Task: estimate the harmonic transition-state theory on rev-vdW-DF2 result for the surface reaction MoO2(C2H5)Br(ads) + H(ads) → MoO2Br(ads) + C2H6(ads) on Mo(110) (remark: this method missed its lab check on barriers; the saddle is only one stage's, and another may be higher; DFT didn't follow the whole path).
Answer: log10 of the forward rate constant in s⁻¹ at 200 °C, per site at unit coverages -1.6, log10 of the forward rate constant in s⁻¹ at 300 °C, per site at unit coverages 1.0, log10 of the forward rate constant in s⁻¹ at 400 °C, per site at unit coverages 2.9 and lg(k_rev/s⁻¹) at 300 °C, site-normalised, unit coverages 4.3